r2SCAN+rVV10 run on lone Mo ad-atom on Cu(111) finished: shortest adatom–Cu bond length at the global-minimum site = 2.57 angstrom, height above the topmost atom of the clean surface at the most stable adsorption site = 2.09 angstrom, Bader charge in the most favourable adsorption site = 0.40 e, absolute Hirshfeld spin moment of the adatom at its most stable site = 4.28 μB, energy of the hcp hollow relative to the fcc hollow = 0.011 eV